formula, space group, method, atomic volume [Å3/atom]
beta-strontium imide, -, r2SCAN+rVV10, 13.8
PbInF7, P21, r2SCAN+rVV10, 13.6
Ba2Sc4Cu11, P-3m1, r²SCAN, 21.5
CaRhF5, C2/c, r²SCAN, 14.8
rhombohedral HgNaF3, "R3c, #161", r²SCAN, 14.7
BaCuGe, Pnma, r²SCAN, 26.4
Cs2ZnO2, I4/mmm, r²SCAN, 26.8
trigonal ordered Rb0.25K0.75S, "P-3m1, #164", r2SCAN+rVV10, 30.4